HSE06 on r²SCAN geometries run on a-InGaZnO4, Ga atom (bonded to 4 O; 2.76 Å from the defect) at an O vacancy holding one H (charge -1; as H on metal; the missing O was bonded to 1 In, 2 Ga and 1 Zn; nearest metals Zn at 1.8 Å, Ga at 2.2 Å, Ga at 2.4 Å, In at 2.5 Å and Ga at 2.9 Å) (remark: such values missed their lab check; a learned potential made the glass; it may ionize in a larger cell; metals trap two of the electrons, and in HSE06 such forms are almost never as stable as charge +1; includes a lasting rearrangement of the glass) finished: ⁷¹Ga quadrupolar coupling constant C_Q = 14.8 MHz